First-principles data

PbPd2 (Pnma) | PET-MAD-S 1.6 (machine-learned potential) | formation energy: -0.28 eV per atom
Mo2CSi (P-6m2) | PBEsol | formation energy: -0.17 eV per atom
Hf2Zr3Se10 (C2/m), sheet, 1 layer | LDA (remark: doubtful: it includes the strain energy of another functional's geometry) | formation energy: -1.27 eV per atom
TiZrBa2O6 (Fm-3m) | SevenNet-0+D3(BJ) (machine-learned potential) | formation energy: -3.29 eV per atom
Sn2TiO4 (P42/mbc) | r2SCAN+rVV10 | formation energy: -2.26 eV per atom
Y5GaGe3 (Cm) | PBEsol | formation energy: -0.84 eV per atom
Ni5Pt2Fe5 (C2/m) | r²SCAN (remark: doubtful: it includes the strain energy of another functional's geometry) | formation energy: -0.14 eV per atom
Ru2CaC2 (I4/mmm) | HSE06 (remark: doubtful: it includes the strain energy of another functional's geometry) | formation energy: 0.07 eV per atom